| crystal | space group | case | theory | remark | defect formation energy [eV] |
|---|---|---|---|---|---|
| Ti₃Ir₂Ga₃ | P6̄2m | neutral Ti-on-Ir antisite, 24-atom supercell, elemental reference states | r2SCAN meta-GGA | - | 2.98 |
| Hf4Nb2TiC7 | Imm2 | neutral Hf vacancy (site 1 of 4), 28-atom cell, from the pure elements | SevenNet-0 (machine-learned potential) | - | 6.49 |
| Co₉B₂Ge₄ | I4̄2m | neutral H interstitial defect, 30-atom supercell, elemental reference states | PET-OMat-S (machine-learned potential) | - | 0.26 |
| Pt5Al | P-62m | neutral Al vacancy, 36-atom cell, Al-rich | r2SCAN meta-GGA | - | 3.84 |
| YPdGa₂Al₄ | P4/mmm | neutral Y self-interstitial, 32-atom supercell, elemental reference states | TPSS | doubtful: it includes the strain energy of another functional's geometry | 2.26 |
| Ta₃W₂Mo₃P₈ | Pm | neutral P vacancy (site 8 of 8), 32-atom supercell, elemental reference states | WC | doubtful: it includes the strain energy of another functional's geometry | 3.84 |
| In2Ga2SnO8 | C2/m | neutral O vacancy (next to 1 In and 2 Sn), 39-atom cell, from the pure elements | DFT-LDA | doubtful: it includes the strain energy of another functional's geometry | 4.29 |
| In₂Al₄P₅As | P3m1 | neutral As-on-P antisite (site 4 of 5), 48-atom supercell, elemental reference states | r2SCAN meta-GGA | - | 0.12 |
| GaAl₃N₃P | Amm2 | neutral N-on-P antisite, 64-atom supercell, elemental reference states | r2SCAN+D3(BJ) | doubtful: it includes the strain energy of another functional's geometry | -3.02 |
| MnPdP | P4/nmm | neutral Pd vacancy, 24-atom cell, from the pure elements | MACE-MPA-0 (machine-learned potential) | - | 1.13 |
| ordered Mg₀.₅Cd₀.₁₂₅Zn₀.₃₇₅O | Pm | neutral Zn vacancy (site 3 of 3), 32-atom supercell, elemental reference states | DFT (PBEsol) | - | 6.05 |
| CuInSn | P4/nmm | neutral Cu-on-In antisite, 24-atom cell, from the pure elements | OFR2 | doubtful: it includes the strain energy of another functional's geometry | 0.93 |
| AuAg5Te8 | I-4 | neutral Ag vacancy (next to 4 Te), 28-atom cell, from the pure elements | TM | doubtful: it includes the strain energy of another functional's geometry | 0.19 |
| MgZrCo | Cmcm | neutral Mg-on-Co antisite, 36-atom supercell, elemental reference states | DFT (PBEsol) | doubtful | 1.62 |
| RbPS₃ | Immm | neutral P vacancy, 40-atom supercell, elemental reference states | PET-OMat-S (machine-learned potential) | - | 1.88 |
| RuCo3Ge3Si | R3 | neutral Ru-on-Ge antisite, 32-atom cell, from the pure elements | DFT (PBEsol) | - | 1.79 |
| Fe5GaAl2 | I4/mmm | neutral Al-on-Ga antisite, 32-atom cell, from the pure elements | r2SCAN meta-GGA | doubtful: it relaxed to a cell whose proportions differ from the given one's by over 8% | -0.33 |
| TaSn₂S₄Se₂ | P3̄m1 | neutral Ta vacancy, 36-atom supercell, elemental reference states | rVV10 | - | 2.79 |
| MgAu₅As | P4/mmm | neutral Mg vacancy, 28-atom supercell, elemental reference states | r2SCAN meta-GGA | doubtful | 1.85 |
| Ru₃CuAl₄ | Pmmm | neutral Cu vacancy, 32-atom supercell, elemental reference states | r2SCAN+SOC | doubtful: it includes the strain energy of another functional's geometry | 1.12 |
| NbRu₃Ge₂ | P4/mmm | neutral Ru vacancy (13-fold site), 24-atom supercell, elemental reference states | DFT-LDA | - | 1.68 |
| ZrPdSn | P6₃/mmc | neutral Pd-on-Sn antisite, 36-atom supercell, elemental reference states | r2SCAN meta-GGA | - | -0.20 |
| Ti3IrRhIn3 | P-6 | neutral Rh-on-In antisite, 24-atom cell, from the pure elements | TM | doubtful: it includes the strain energy of another functional's geometry | -0.06 |
| ScZrIrAg | F4̄3m | neutral Zr vacancy, 32-atom supercell, elemental reference states | optB88-vdW | doubtful: it includes the strain energy of another functional's geometry | 1.01 |